InTbO3(10-10) slab (P63cm) | r2SCAN | surface energy γ: 1.23 J/m^2
SnBeAsP(11-1) slab (Cc) | r2SCAN (remark: may be polar) | surface energy γ: 0.98 J/m^2
SrLa2Se4 (I-42d), (100) surface | r2SCAN (remark: may be polar) | surface energy γ: 0.84 J/m^2
ordered In1.5Ga0.5O3(12-32) slab (R-3) | r2SCAN+rVV10 | surface energy γ: 1.61 J/m^2
FeMn3Ge2(010) slab (Amm2) | r2SCAN+rVV10 | surface energy γ: 1.47 J/m^2
LaRbS4(110) slab (P4/nbm) | r2SCAN (remark: may be polar) | surface energy γ: 0.83 J/m^2
Al3Fe3Mn2(010) slab (Immm) | r2SCAN | surface energy γ: 1.93 J/m^2
ZrGe4O10(-112) slab (P-1) | r2SCAN | surface energy γ: 1.06 J/m^2
Cd2Rb2Si2O7(10-10) slab (P-31m) | r2SCAN+rVV10 | surface energy γ: 0.77 J/m^2
Cu2Ga2SeS3 (C2), (001) surface | r2SCAN | surface energy γ: 0.54 J/m^2
orthorhombic AlPdY(112) slab | r2SCAN | surface energy γ: 1.39 J/m^2
NpPd7 (Fm-3m), (100) surface | PBEsol | surface energy γ: 1.76 J/m^2
FeCu2Na3O6(20-1) slab (C2/m) | r2SCAN+U | surface energy γ: 1.01 J/m^2
HfGe2 (Cmcm), (021) surface | r2SCAN | surface energy γ: 1.04 J/m^2
AgNa3S2(01-12) slab (R-3c) | r2SCAN | surface energy γ: 0.44 J/m^2
CuSr2GeSi2(111) slab (Fmmm) | r2SCAN | surface energy γ: 0.90 J/m^2
Zn2RuSc(112) slab (I4/mmm) | r2SCAN | surface energy γ: 1.62 J/m^2
alpha-PbO2-type CaCl2(110) slab | r2SCAN | surface energy γ: 0.28 J/m^2
MgHg3Te4 (P-43m), (100) surface | r2SCAN+rVV10 | surface energy γ: 0.23 J/m^2
SnNa4O4(110) slab (P-1) | r2SCAN+rVV10 | surface energy γ: 0.68 J/m^2
RhLaGe2(001) slab (Cmcm) | r2SCAN | surface energy γ: 1.12 J/m^2
Sn2CuSb3(021) slab (Cc) | r2SCAN+rVV10 | surface energy γ: 0.67 J/m^2
LaGeS3(011) slab (P21/c) | r2SCAN | surface energy γ: 0.41 J/m^2
Cd4RbP3(10-17) slab (R-3m) | r2SCAN | surface energy γ: 0.47 J/m^2
Zn2Ba3As4(001) slab (C2/m) | r2SCAN+rVV10 | surface energy γ: 0.75 J/m^2
Ag3SnTe3 (R-3), (2-1-16) surface | r2SCAN+rVV10 | surface energy γ: 0.42 J/m^2
Nb3LaSr3O12(11-23) slab (R3) | r2SCAN+rVV10 | surface energy γ: 1.24 J/m^2
RbLiZn3O4 (Cm), (40-3) surface | r2SCAN (remark: may be polar) | surface energy γ: 0.64 J/m^2
GeSiSe3(001) slab (C2/m) | r2SCAN+D4 | surface energy γ: 0.12 J/m^2
Ba4P2O(010) slab (Pbca) | r2SCAN+rVV10 | surface energy γ: 0.56 J/m^2
As16S17(210) slab (P2) | r2SCAN+rVV10 | surface energy γ: 0.16 J/m^2
La2HfO5 (Pnma), (001) surface | r2SCAN | surface energy γ: 1.00 J/m^2